Computed values

* α-cristobalite SiO2(101) with 4.9 Q³ silanols/nm², Ru atom (in HORu; bonded to O, and to 2 O of the surface) of the adsorbed product of the step O-Ru(EtCp)* + H2O + H2O → O-Ru(OH)* + EtCpH + H2O (earlier: Ru(EtCp)(dmpd) binds at O-H and loses dmpd as Hdmpd; dmpd = 2,4-dimethylpentadienyl), 0.61 nm⁻² coverage: r²SCAN ΔSCF on r²SCAN+rVV10 geometries (remark: not checked against measurements; the product may have lower forms; less sure, as electrons probably drifted into a level that the hole pulls down; about the mean of a spin-split line; functionals disagree widely; less sure for a transition metal in a compound) core-level Ru 3d5/2 binding-energy shift (relative to Ru bonded to 10 C in gaseous Ru(EtCp)(dmpd)) 3.37 eV, final-state (screening) part of the Ru 3d5/2 shift (relative to Ru bonded to 10 C in gaseous Ru(EtCp)(dmpd)) 0.65 eV